Computed values

DFT (r2SCAN) gives Ti3GeO8 (C222) an average on-site force constant of Ti of 351 N/m, an average on-site force constant of Ge of 379 N/m and an average on-site force constant of O of 236 N/m. DFT (r2SCAN) predicts that CrNdS3 (Pnma) (evaluated at temperature T = 300 K) has a median heat-carrier speed in the most thermally conductive direction of 2.0 km s⁻¹ and a median lifetime of phonons carrying heat along the best-conducting direction of 7.0 ps.